Cu-doped Σ5 (001) twist grain boundary in fcc Rh, one segregated atom for every 0.72 nm² of boundary by r2SCAN meta-GGA (remark: not checked against measurements) => E$_{seg}$^FS (substitutional site in bulk Rh → most stable site on either fracture surface, negative = bound) -0.51 eV
interfacial Si in the Rh(111)/Ti-TiN(111) coincidence interface (Ti-terminated TiN), 1.00 nm² of interface per solute atom, surface cell ratio 16:13, relative rotation 13.9°, residual TiN strain -0.4% / -0.4% by r2SCAN meta-GGA (remark: not checked against measurements; an idealized interface, with no sites tried inside the TiN; the conductor would break within itself first) => E$_{seg}$,FS (solute, bulk Rh substitutional site to TiN fracture surface, negative if bound) 1.05 eV
tungsten at the coincidence interface of rhodium (111) with silicon-terminated 3C-SiC(111), 0.75 nm² of interface per solute atom, surface cell ratio 4:3, relative rotation 30°, residual SiC strain 0.7% / 0.7% by r2SCAN meta-GGA (remark: not checked against measurements; an idealized interface, with no sites tried inside the SiC; the conductor would break within itself first; includes a transfer of charge that parted faces wouldn't have) => E$_{seg}$,FS (solute, bulk Rh substitutional site to SiC fracture surface, negative if bound) 3.43 eV
Mn at the Rh(111)/β-Si$_3$N$_4$(0001) coincidence interface, 1.56 nm² of interface per solute atom, surface cell ratio 25:3, relative rotation 30°, residual Si$_3$N$_4$ strain 2% / 2% by r2SCAN meta-GGA (remark: not checked against measurements; an idealized interface, with no sites tried inside the Si3N4; the host has moments that may be an artifact; includes a transfer of charge that parted faces wouldn't have) => E$_{seg}$,FS (solute, bulk Rh substitutional site to Si$_3$N$_4$ fracture surface, negative if bound) -0.13 eV